Computed values

At the harmonic transition-state theory on rev-vdW-DF2 level, the reaction Rh(acac)(cod)* → Rh(cod)* + acac* on Rh(111) precovered with 11.4 Al per nm² (1.57 nm² cell, acac: acetylacetonate, cod: 1,5-cyclooctadiene) (remark: this method missed its lab check on clean surfaces' barriers; a bond is so stretched that an adsorbate may be little more than its pieces; the layer has a lower arrangement that the search missed; the search may have missed a lower arrangement of the layer; may be too fast, as any rise to the separated fragments isn't counted) shows a log10(k_f/s⁻¹) at 200 °C of 12.1, a log10(k_f/s⁻¹) at 300 °C of 12.2 and a log10(k_f/s⁻¹) at 400 °C of 12.3. At the harmonic transition-state theory on rev-vdW-DF2 level, the surface reaction CH3CH(CH3)OH* → CH3CH(CH3)O* + H* over Ir(111) at a Me-amd coverage of 2.5 per nm² (1.61 nm² cell, Me-amd: N,N'-dimethylacetamidinate) (remark: this method missed its lab check on clean surfaces' barriers; may be too fast, as any rise to the separated fragments isn't counted) shows a log10(k_f/s⁻¹) at 200 °C of 6.3, a log10(k_f/s⁻¹) at 300 °C of 7.2 and a log10(k_f/s⁻¹) at 400 °C of 7.9.